Simulation summary

SiClF2 on Ni-terminated δ-Ni2Si(100), axes b < a < c by rev-vdW-DF2 (remark: this method missed its lab check) => reaction energy of formation from gaseous HF, SiH4, HCl and H2 -4.72 eV
Cl on O's site in amorphous In-Ga-Zn oxide (In:Ga:Zn = 2:1:2), Fermi level at the conduction band minimum, against ½Cl2 and ½O2 by HSE06 (relaxed in HSE06) (remark: a learned potential made the glass; not checked against measurements; some of its traps are shallow in r2SCAN, and may ionise in a larger cell) => standard deviation of the formation energy over sites, charge state -1 1.49 eV
NH2/NH-terminated amorphous Si3N4 (4.3 NH2/nm², 4.3 NH/nm²), reaction [C2H3O2]* + Hf(NMe2)4 → NMe2* + [C2H3O2]Hf(NMe2)3 (Hf(NMe2)4 = tetrakis(dimethylamido)hafnium) at a full inhibitor layer of acetic acid (bound by AcOH + NH2* → C2H3O2* + NH3; 4.3 per nm²), 1.16 nm² supercell by HSE06-D3(BJ)//r2SCAN+rVV10 (remark: not checked against measurements; an unconfirmed saddle; its edge-sharing tetrahedra may be unusually reactive; one patch of a glass that a learned potential made; the slab has a lower form) => ΔE‡ relative to the separated reactants 1.01 eV, activation barrier from the adsorbed state 1.84 eV
fluorine-passivated α-Al2O3(0001) with 15.3 fluorine atoms per nm², reaction Al(acnac)* + F* + Hacnac(g) → Al(acnac)2* + HF(g) (acnac = 4-iminopent-2-en-2-olate) at a top Al atom (originally bonded to 3 O and 3 F), 1.37 nm² surface cell by r2SCAN+rVV10 (remark: not checked against measurements; a state may be metastable; crowded by its periodic images) => reaction energy of ligand uptake 0.04 eV
single molybdenum atom substituted into the tantalum lattice 4.6 Å beneath the (110) face by r2SCAN+rVV10 on rescaled rev-vdW-DF2 geometries (remark: the same calculation in rev-vdW-DF2 missed its lab check on pure metals) => energy to replace one tantalum atom with molybdenum using the elemental solids as reservoirs -0.40 eV
InGaZnO4 (amorphous, low density, 5.53 g/cm³), Zn atom (neighbours O at 1.92, 2.08, 2.11, 2.12 and 2.17 Å; nearest metal Ga at 2.90 Å; 2.27 Å from the defect) at interstitial H (charge +1; as a hydroxyl; nearest metals Zn at 2.3 Å, Zn at 2.4 Å, In at 2.5 Å, Ga at 2.7 Å and Ga at 3.4 Å) by HSE06 on r2SCAN geometries (remark: such values missed their lab check; a learned potential made the glass) => ⁶⁷Zn C_Q -14.8 MHz, electric-field-gradient (EFG) asymmetry η 0.79
diamond cubic Si in Fd-3m, interstitial F next to interstitial F, charge 0, atom: Si with 4 Si at 2.28 to 2.37 Å and 1 F at 2.55 Å, 2.5 Å from the defect by PBEsol ΔSCF on r2SCAN geometries (remark: such values missed their lab check; one k-point can split like atoms by about 0.3 eV; the frozen core may make Si's shifts 10 to 20% too large) => Si 2p XPS chemical shift relative to the defect-free host -0.29 eV
monoclinic ZrO2 in P21/c, Ga on Zr's site next to N on O's site, charge +2, at a 3-fold site of O, C1 symmetry, local vibrational mode: the only one by HSE06 at r2SCAN's lattice (remark: its lab check passed, but had no case like this) => ν_harm 1047 cm^-1
the reaction AlH3* → AlH2* + H* on Al/Co-terminated CoAl(110) by harmonic transition-state theory on optB88-vdW//rev-vdW-DF2 (remark: the same calculation in rev-vdW-DF2 missed its lab check on barriers) => log10 of the forward rate constant in s⁻¹ at 200 °C 13.0, log10 of the forward rate constant in s⁻¹ at 300 °C 13.1, log10 of the forward rate constant in s⁻¹ at 400 °C 13.1, log10 of the reverse rate constant in s⁻¹ at 300 °C, per site at unit coverages 11.9, log10 γ at 300 °C, γ = reaction probability per gas-surface collision 0.0
gas-phase reaction GeCl3(NHEt) → GeCl3 + NHEt by CCSD(T)//PBE0-D3(BJ) (remark: not checked against measurements) => bond-breaking enthalpy at 298 K 338.4 kJ mol⁻¹
gaseous MoCl3(OMe), name: trichloro(methoxo)molybdenum by ωB97M-V//ωB97X-D3(BJ) => Mo-centred 4d character of the orbital holding the additional electron in the structurally relaxed anion 68 %, Cl-centred 3p character of the orbital holding the additional electron in the structurally relaxed anion 22 %, O-centred 2p character of the orbital holding the additional electron in the structurally relaxed anion 4 %, share of the attached electron's orbital in the relaxed anion not accounted for by the isolated atoms' occupied shells 5 %, excess-electron orbital RMS radius (optimised anion) 1.6 Å
wurtzite aluminium nitride, Ce_Al, +1 charge state, 1 × 10²⁰ defects per cm³, excluding phonon scattering by free carriers by r2SCAN + T-matrix and Boltzmann transport (remark: this method missed its lab check on dopants that give free carriers; the defect's scattering is probably a little low) => phonon thermal conductivity normal to the c-axis at 300 K 108 W m-1 K-1, c-axis lattice thermal conductivity κL at 300 K 113 W m-1 K-1
an isolated pair of neutral O and P atoms, lowest electronic state found, relative to the separate atoms by scalar-relativistic PBE0 (remark: not checked against measurements) => potential energy of interaction with the atoms 0.1 Å apart 9043.0 eV, potential energy of interaction with the atoms 0.125 Å apart 6353.4 eV, potential energy of interaction with the atoms 0.15 Å apart 4702.0 eV, potential energy of interaction with the atoms 0.2 Å apart 2832.2 eV, potential energy of interaction with the atoms 0.25 Å apart 1815.6 eV, potential energy of interaction with the atoms 0.3 Å apart 1205.3 eV
zinc-blende BP in F-43m, Mo on B's site, charge +1, 2 unpaired electrons by r2SCAN + T-matrix (remark: not checked against measurements; leaves out scattering by the defect's spin or reorientation) => phonon frequency at the scattering resonance 3.2 THz
non-symmetric 81° grain boundary on (-5 -3 -2)_1/(1 -3 6)_2 in RhSi of the MnP type by RPBE (remark: not checked against measurements) => grain boundary energy (γgb) 1.15 J m⁻²
gas-phase reaction Rh(EtCp)(cod) → Rh(cod) + EtCp, cod: 1,5-cyclooctadiene by optB88-vdW//PBE0-D3(BJ) (remark: not checked against measurements) => molar reaction enthalpy at 298 K 368.2 kJ mol⁻¹
IrBr(CO)3⁺ → Br⁺ + Ir(CO)3 in the gas phase by ωB97M-V//ωB97X-D3(BJ) (remark: not checked against measurements) => dissociation energy at 0 K 6.38 eV
reactant complex of the gas-phase oxidative addition Ru(acac)2(CO) + NH3 → RuH(acac)2(NH2)(CO), singlet; acac: acetylacetonate by ωB97X-D3(BJ) => N-H internuclear distance for the bond broken in going from reactants to products 1.02 Å, MBO(N–H) for the bond broken during the reaction 0.96, Ru–N separation for the bond created by the reaction 2.12 Å, Ru–N Mayer BO (bond made in the reaction) 0.51, Ru–H separation for the bond created by the reaction 2.59 Å, Ru–H Mayer BO (bond made in the reaction) 0.03
surface step Al(CH3)2* + RuCl4* → Al(CH3)2Cl* + RuCl3* on the aluminum-terminated (100) face of RuAl by harmonic transition-state theory on optB88-vdW//rev-vdW-DF2 (remark: the same calculation in rev-vdW-DF2 missed its lab check on barriers) => log10 of the forward reaction rate per site in s⁻¹ at unit coverages and 200 °C 11.6, log10 of the forward reaction rate per site in s⁻¹ at unit coverages and 300 °C 11.7, log10 of the forward reaction rate per site in s⁻¹ at unit coverages and 400 °C 11.9
[MoO(H2O)5]2+ in water, distorted octahedral structure, 2S + 1 = 1 by ωB97M-V/SMD//B3LYP-D4 with no outer waters => HOMO energy -8.627 eV, E_LUMO (possibly a diffuse state) 0.321 eV, solvation energy ΔE_solv in implicit solvent -1026.8 kJ mol⁻¹, electric dipole moment μ (centre-of-mass origin) 14.20 D
compacted amorphous SiO2, reaction Si-O + HF → Si-F + H-O of one molecule with one Si-O bond, in the product state after cleavage of one typical Si–O bond (length 1.63 Å, Si–O–Si angle 131°, Si center bound to 4 O, departing O to 2 Si) by r2SCAN+rVV10 (remark: the glass is a bond-switching model) => leaving-group distance d(Si–O_lg) at the attacked Si 3.19 Å, Si–F_mol distance at the attacked Si 1.59 Å, distance of the transferred hydrogen atom from the molecule's fluorine atom 1.83 Å, d(O_leaving–H_transferred) 0.96 Å
reaction Ir(acac)(CO)2* → Ir(CH3C(O)CHC(CH2)O)(CO)2* + H* on Al/Ir-terminated IrAl(110), acac: acetylacetonate by r2SCAN+rVV10//rev-vdW-DF2 (remark: the same calculation in rev-vdW-DF2 missed its lab check) => forward barrier Ea,fwd, referenced to the adsorbed reactant 0.77 eV, transition-state level on the energy profile, with the gas-phase reactant as zero -2.37 eV
the fourth transition state in the aqueous cleavage of the Si-N bond of Si(SiH3)(NH2)2-NHSiH3 (a cluster model of silicon-rich nitride) by water, 3 further explicit waters, in pure water, associative path; at this point: Si-N breaks by ωB97M-V/SMD//B3LYP-D4 => WBI(Si–N_leaving) 0.16, charge of the central Si in Knizia's intrinsic atomic orbital scheme 1.39 e, IAO charge on the leaving N -0.99 e
amorphous In-Ga-Zn-O (In:Ga:Zn = 3:2:1), Ga atom (bonded to 4 O; 2.87 Å from the defect) at interstitial H (charge -1; as H on metal; nearest metals Zn at 1.8 Å, In at 1.9 Å, Ga at 2.9 Å, Zn at 3.1 Å and In at 3.1 Å) by HSE06 on r2SCAN geometries (remark: such values missed their lab check; a learned potential made the glass; usually not the lowest form at this charge) => nuclear quadrupole coupling constant C_Q of ⁷¹Ga 29.4 MHz
bixbyite diindium trioxide in Ia-3, Si_In, In site with S6 symmetry, charge state +1, free-carrier scattering neglected, defect concentration 1 × 10²⁰ cm⁻³ by r2SCAN + T-matrix and Boltzmann transport (remark: this method missed its lab check on dopants that give free carriers) => average mass-only phonon-defect scattering rate at 0.5 THz 0.0087 ns⁻¹, average mass-only phonon-defect scattering rate at 1 THz 0.13 ns⁻¹, average mass-only phonon-defect scattering rate at 1.5 THz 0.63 ns⁻¹, average mass-only phonon-defect scattering rate at 2 THz 2.0 ns⁻¹, average mass-only phonon-defect scattering rate at 3 THz 16 ns⁻¹, average mass-only phonon-defect scattering rate at 4 THz 28 ns⁻¹
gas-phase reaction Rh(iPr-amd)(C2H4)2 → Rh(iPr-amd)(C2H4) + C2H4, iPr-amd: N,N'-diisopropylacetamidinato by PBE0-D3(BJ) (remark: not checked against measurements) => bond-breaking enthalpy at 298 K 151.2 kJ mol⁻¹, entropy of reaction at 298 K and 1 bar 185 J/(mol K)
CH3CH2CH adsorbed on Si-terminated IrSi(011) (axes b < a < c) by rev-vdW-DF2 (remark: this method missed its lab check) => E_f (vs. CH4(g), H2(g)) 1.77 eV
COH* → OH* + C* on Ru(0001) by RPBE//rev-vdW-DF2 => forward barrier Ea,fwd, referenced to the adsorbed reactant 1.24 eV
Chevrel-phase TlMo6S8, r2SCAN-optimized geometry by PBEsol + Boltzmann transport with a constant mean free path (remark: not checked against measurements) => [ρ(B) − ρ(0)]/ρ(0) (orbital, B ⊥ J, mean of three axes, Bλ = 100 T nm) 2.4 %, [ρ(B) − ρ(0)]/ρ(0) (orbital, B ⊥ J, mean of three axes, Bλ = 1000 T nm) 52 %, orbital Δρ∥/ρ0 averaged over three axes at Bℓ = 100 T·nm 1.6 %, orbital Δρ∥/ρ0 averaged over three axes at Bℓ = 1000 T·nm 32 %
gaseous Rh(MeCp)(C2H4)2, name: bis(ethylene)(methylcyclopentadienyl)rhodium by r2SCAN-D4//ωB97X-D3(BJ) (remark: not checked against measurements) => vertical ionization potential 7.17 eV, IE_ad 6.69 eV
gas-phase dissociative electron attachment e⁻ + TaO(OMe)2 → TaO(OMe) + OCH3⁻ by ωB97M-V//ωB97X-D3(BJ) (remark: not checked against measurements; spin-contaminated) => minimum energy thermochemically required for the reaction at 0 K 3.49 eV
gas-phase dissociative electron attachment e⁻ + Bi(vinyl)2 → Bi(vinyl)⁻ + C2H3 by B2GP-PLYP-D3(BJ)//ωB97X-D3(BJ) (remark: not checked against measurements) => minimum energy thermochemically required for the reaction at 0 K 1.06 eV